## Te2Se in R3m, +2.4% biaxial strain parallel to (0001)
mTASK results
theoretical band gap: 0.66 eV

## 2H-YCuO2 in P63/mmc, at 2.5 GPa
HSE results
theoretical band gap: 4.15 eV
experiment: YCuO2 (phase not stated) at ambient pressure: optical gap = 3.5 eV